| formula | symmetry | theory | cell length a [angstrom] | lattice parameter c [angstrom] |
|---|---|---|---|---|
| IrSeTe | R3, rhombohedral | DFT (PBE) | 8.932 | 10.97 |